Computed values

Ti2CO (I41/amd), Si substituting for C, 1 in 8 by r2SCAN → DOS within ~0.4 eV of E_F 0.390 states/eV per atom
(010) Hf2ZrCoCu2Al3 surface (Amm2), film 11.1 angstroms in thickness by HSE06 → workfunction 3.48 eV
Nb5Si3 (P63/mcm), Rh substituting for Nb (8-fold site), 1 in 20 by PBEsol → DOS within ~0.4 eV of E_F 0.730 states/eV per atom
Ba3In2Ge2 (Immm), (100) surface, 4.5 Å film by HSE06 (remark: doubtful: it includes the strain energy of another functional's geometry) → surface energy σ 0.59 J/m2